DFT results

elementary step 1,3-cyclohexadiene* → cyclo[CH<sub>2</sub>CHCHCHCHCH]* + H* over Ir(100), chd: 1,3-cyclohexadiene
functional: harmonic transition-state theory on optB88-vdW//rev-vdW-DF2
remark: the same calculation in rev-vdW-DF2 missed its lab check on barriers
log10 of the forward rate constant in s⁻¹ (200 °C): 11.8
log10 of the forward rate constant in s⁻¹ (300 °C): 12.0
log10 of the forward rate constant in s⁻¹ (400 °C): 12.1
log10 of the backward rate constant in s⁻¹ (300 °C, per site at unit coverages): 3.6
log10 of the reaction probability per collision from the gas (300 °C): 0.0

CCHCH<sub>2</sub>CHCCHCHC* on Pt(111)
functional: optB88-vdW//rev-vdW-DF2
remark: the same calculation in rev-vdW-DF2 missed its lab check
formation energy (against CH4(g) and H2(g)): 7.98 eV

gas-phase dissociative ionization e⁻ + NbF5(SMe2) → NbF4(SMe2)⁺ + F + 2 e⁻
functional: PBE0-D3(BJ)//ωB97X-D3(BJ)
remark: not checked against measurements
thermochemical threshold energy at 0 K: 12.22 eV

boron phosphide (BP) (F-43m), phosphorus vacancy at a coherent twin boundary with (111) as the twin plane, rotational twin, charge state +1
functional: PBEsol on rescaled r²SCAN geometries (VASP)
remark: not checked against measurements; uncertain by about 0.005 eV from the potential step across the fault
segregation energy (on the site nearest the fault plane, negative if bound, from the side of the polar fault on which the guest's energy is lower): 0.165 eV
segregation energy (on the lowest site near the fault, negative if bound, from the side of the polar fault on which the guest's energy is lower): 0.016 eV

hydrogen interstitial close to the amorphous Y<sub>2</sub>O<sub>3</sub>/amorphous SiO<sub>2</sub> interface, depth of 3.9 Å in amorphous SiO<sub>2</sub> from interface 1, 1 O neighbor(s) in charge state +1, 1 Si neighbor(s) in charge state -1
functional: TASK
remark: one site in one model; shallow levels aren't counted; its depth differs with its charge
stable charge with the Fermi level at the VBM of amorphous Y2O3: 1 e
stable charge with the Fermi level at the CBM of amorphous Y2O3: -1 e

corundum (alumina), Si<sub>Al</sub>-O<sub>i</sub> associate, charge +1, C1 symmetry, local vibrational mode: the 2nd highest of 2, shared by the defect's O and Si
functional: r2SCAN
remark: its lab check passed, but had no case like this
harmonic wavenumber: 935 cm-1
harmonic wavenumber (³⁰Si in place of ²⁸Si at the defect's Si): 924 cm-1
harmonic wavenumber (¹⁸O in place of ¹⁶O at the defect's O): 928 cm-1

cobalt aluminide (CoAl) (Pm-3m), disorder due to antisite defects, S = 0.51 on a scale from 0 (random) to 1 (ordered), ferromagnetic start, no lattice vibrations, directional average
functional: LDA + Kubo-Greenwood on PBEsol geometries
remark: not checked against measurements; functionals differ widely on it; a cell changed shape, which a film might not allow
residual resistivity of one spin channel alone (spin parallel to the starting moments): 230 μΩ cm
residual resistivity of one spin channel alone (spin antiparallel to the starting moments): 450 μΩ cm

SiHI<sub>2</sub> adsorbed on the Ru/Si-terminated (110) facet of RuSi with CsCl-type structure at an Si precoverage of 10.3 per nm², cell cross-section 0.97 nm^2
functional: rev-vdW-DF2
shortest bond from adsorbate Si to surface Si: 2.35 Å
I-Si bond length within the adsorbate: 2.48 Å
Si-H bond length within the adsorbate: 1.49 Å

clean wurtzite ZnO(10-10) surface, reaction SiH2(NEt2)2 → SiH2(NEt2)* + NEt2* (dissociative adsorption), periodic surface cell, 1.34 nm²
functional: r²SCAN+rVV10
zero-point correction to the adsorption energy before reaction: 0.01 eV
zero-point correction to the reaction energy (from the separated reactants to the product): -0.06 eV

amorphous Ga-Zn mixed oxide with a molar Ga-to-Zn ratio of 1:5, O atom (neighbours Ga at 1.87 Å (which has 4 O), Zn at 1.89 Å (3 O), Zn at 1.99 Å (4 O), Zn at 2.37 Å (4 O); 2.66 Å from the defect) at an O vacancy (charge +2; the missing O was bonded to 1 Ga and 2 Zn; nearest metals Zn at 2.2 Å, Zn at 2.3 Å, Ga at 2.7 Å, Ga at 3.1 Å and Zn at 3.3 Å), spectrum broadened by 1 eV, photon energies calibrated using the experimental ZnO peak
functional: LAK with a full core hole on r²SCAN geometries
remark: not checked against measurements; a learned potential made the glass; includes a lasting rearrangement of the glass
peak cross-section of the O K-edge absorption (1st of 2 peaks): 1.03 Mb
peak cross-section of the O K-edge absorption (2nd of 2 peaks): 0.48 Mb

polar orthorhombic (Pca21) HfO2 with S on 6.25% of the anion sites, stress-free, Hf32O60S4 cell
functional: r²SCAN+rVV10
effective coordination number of Hf: 6.5
mean bond length of Hf: 2.146 Å
effective coordination number of O: 3.4
mean bond length of O: 2.139 Å
effective coordination number of S: 3.5
mean bond length of S: 2.512 Å

a-C:H with 36 at.% H (modeled as C<sub>96</sub>H<sub>54</sub>), reaction C=C + HBr → C(Br)-CH of one molecule with one C=C bond, at one 1.35 Å bond picked for a low transition state, with the attacked C bonded to 1 H and 2 C, and the double bond's other C to 1 H and 2 C at angles of 118° and 125° to the bond
functional: r²SCAN on r²SCAN+rVV10 geometries
remark: the same calculation in r2SCAN+rVV10 missed its lab check on reaction energies; the glass is a bond-switching model
reaction energy (from the free gas and the empty glass, negative if favourable): 0.14 eV

C interstitial near the nitrided SiO<sub>2</sub>/4H-SiC interface on the polar faces, 0.4 Å into the 4H-SiC from interface 1, the Si face, (0001), of 4H-SiC against nitrided SiO2, bonded to 4 Si at charge +2, bonded to 4 Si at charge -2
functional: HSE06
remark: one site in one model; the defect moves or rebonds away from this site; this method missed its lab check
transition level above valence band of 4H-SiC (+1/0): 1.33 eV
transition level below conduction band of 4H-SiC (+1/0): 1.80 eV
transition level above valence band of amorphous SiO2 (+1/0): 3.85 eV
transition level below conduction band of amorphous SiO2 (+1/0): 3.63 eV
transition level above valence band of 4H-SiC (0/-1): 2.16 eV
transition level below conduction band of 4H-SiC (0/-1): 0.97 eV

gold (Au), point defect S<sub>Au</sub>
functional: PBEsol
remark: this method missed its lab check
change in formation energy at a hydrostatic volume change of -1.5%: 16 meV
change in formation energy at a hydrostatic volume change of +1.5%: -27 meV
change in formation energy at -2% biaxial strain in the (111) plane in the most favourable orientation: -29 meV
change in formation energy at -1% strain under uniaxial stress along [100] in the most favourable orientation: -2 meV
change in formation energy at +1% strain under uniaxial stress along [100] in the most favourable orientation: -6 meV

gas-phase protonolysis Ir(Me-amd)(CO)₂ + HI → IrI(CO)₂ + HMe-amd, HMe-amd: N,N'-dimethylacetamidine, Me-amd: N,N'-dimethylacetamidinate
functional: PW6B95-D3(BJ)//ωB97X-D3(BJ)
remark: the same calculation in ωB97M-V missed its lab check on transition metals' reaction enthalpies
reaction enthalpy at 298 K: 40.7 kJ/mol

splitting of surface-bound MoO<sub>2</sub>Br<sub>2</sub> into adsorbed MoO<sub>2</sub>Br and one bromine adatom on the silicon-terminated (110) face of Mo<sub>3</sub>Si precovered with 5.9 iodine atoms per square nanometer, cell cross-section 1.35 nm^2
functional: harmonic transition-state theory on r²SCAN+rVV10//rev-vdW-DF2
remark: the same calculation in rev-vdW-DF2 missed its lab check on clean surfaces' barriers; the layer rearranges into a higher form than its reference, and a lower one may exist; the barrier may be far too high, as the path may not begin at the reactant's lowest pose; only an estimate, as no saddle converged; may be too fast, as any rise to the separated fragments isn't counted
log10 of the forward rate constant in s⁻¹ (200 °C): 7.3
log10 of the forward rate constant in s⁻¹ (300 °C): 8.2
log10 of the forward rate constant in s⁻¹ (400 °C): 8.8

m-phase HfO<sub>2</sub>(001) on an amorphous SiO<sub>2</sub> layer, O atom (bonded to 1 H at 0.98 Å, 1 Si at 1.68 Å and 1 Hf at 2.33 Å; bonded to the added H; 1.5 Å into the amorphous SiO2 from the interface) at an O vacancy with added 2 H (charge +4; 0.1 Å into the amorphous SiO2 from the interface) in a stack
functional: PBEsol ΔSCF on HSE06 geometries
remark: atoms' shifts narrowly missed their lab check; one small model of the interface; the passivant doesn't stay bonded at the defect; includes this model's interface dipole
core-level O 1s binding-energy shift (relative to the mean line inside the monoclinic HfO2 without the defect): 3.85 eV
initial-state part of the O 1s shift (relative to the mean line inside the monoclinic HfO2 without the defect): 2.36 eV
final-state (screening) part of the O 1s shift (relative to the mean line inside the monoclinic HfO2 without the defect): 1.49 eV

excess fluorine atom in a-Ta<sub>75</sub>Si<sub>25</sub>, in one cell, highest saddle point of the easiest endless diffusion path, with Ta neighbours at 2.14, 2.17, 2.29 and 2.31 Å, ZPE neglected
functional: r2SCAN
remark: not checked against measurements; a most stable site has a host atom moved to another place, and a lower one may have been missed; for H in metallic glasses such barriers are mostly above the measured ones; a learned potential made the glass
activation energy of diffusion: 1.69 eV

(100)-oriented NiO with a clean surface, reaction NiCl2(CO)* + CO(g) → NiCl2(CO)2* at a top Ni atom (originally bonded to 5 O), 1.38 nm^2 surface supercell
functional: rev-vdW-DF2//r²SCAN+rVV10
remark: not checked against measurements; a state may be metastable; another spin state is close in energy; electrons also move or pair
reaction energy of the ligand's uptake: -1.05 eV

cation-anion co-doped Hf<sub>0.5</sub>Zr<sub>0.5</sub>O<sub>2</sub> (Y on 6.25% of metal sites, H on 3.12% of anion sites) in the antipolar orthorhombic Pbca phase, unstressed, disorder represented by a single Hf<sub>15</sub>Zr<sub>15</sub>Y<sub>2</sub>O<sub>62</sub>H<sub>2</sub> quasirandom cell
functional: LDA
remark: not checked against measurements
energy relative to the polar Pca21 phase: -12.1 meV per formula unit

bixbyite indium oxide (Ia-3), N<sub>O</sub>-H<sub>i</sub> associate, total magnetic moment 1 μB for q = +3 and 0 μB for q = +2, metastable configuration at q = +3
functional: HSE06
remark: it has rearranged away from the named sites; one charge is never the lowest (negative U); the pair isn't bound at some charges; one vibration describes it poorly; such values missed their lab check
Huang Rhys factor (charge +3, from the geometry of charge +2): 46
effective phonon energy (charge +3, along the +3/+2 configuration coordinate): 22 meV
Huang Rhys factor (charge +2, from the geometry of charge +3): 45
effective phonon energy (charge +2, along the +3/+2 configuration coordinate): 27 meV
emission width at 0 K (electron capture at charge +3): 0.45 eV

amorphous SiO<sub>2</sub> surface with 4.1 OH groups per nm², band of the rock of CH3 bonded to N (mixed with the antisymmetric deformation of CH3 bonded to N; the highest in wavenumber of 3 such; one mode per cell) at the reacting site before the step O-H* + (O)2Hf(C5H5)(NMe2)* → (O)3Hf(C5H5)* + HNMe2 (earlier: HfCp(NMe2)3 binds at O-H and loses NMe2 as HNMe2, then the grafted group loses NMe2 as HNMe2 to another O-H), supercell cross-section 1.5 nm²
functional: PBEsol
remark: not checked against measurements; one small patch, and a learned potential made the glass
infrared intensity (per cell, field normal to the surface): 0.5 km/mol

gaseous La(NH2)(NEtMe), name: amido(ethylmethylamido)lanthanum
functional: ωB97M-V//ωB97X-D3(BJ)
remark: not checked against measurements
adiabatic ionization energy: 4.58 eV

(Na, Nb) co-substituted perovskite BaTiO<sub>3</sub> (2 Na on Ba sites and 2 Nb on Ti sites per 8 formula units), single SQS realization, lattice and atoms fully relaxed at zero pressure, Cm, axes a<sub>pc</sub> ≤ b<sub>pc</sub> ≤ c<sub>pc</sub>
functional: r²SCAN+rVV10
remark: this method missed its lab check; the cell is polar, so this may be a frozen ferroelectric's response; its force constants are noisier than usual
soft-mode frequency along a: 99 cm-1
soft-mode frequency along b: 99 cm-1
soft-mode frequency along c: 62 cm-1
soft-mode share of the ionic permittivity along a: 0.15
soft-mode share of the ionic permittivity along b: 0.15
soft-mode share of the ionic permittivity along c: 0.35